Simulation summary

optB88-vdW//rev-vdW-DF2 predicts that the reaction CH3CHCH* → CH3CCH* + H* on Al-terminated Al3Ti(110) (remark: not checked against measurements) has a reaction energy at infinite separation of the adsorbed species of 0.01 eV.
rev-vdW-DF2 gives the reaction WO2(C2H5)Cl* → WO2(C2H4)Cl* + H* on W(110) (remark: this method puts whole depositions too far uphill) a reaction energy at infinite separation of the adsorbed species of -0.84 eV.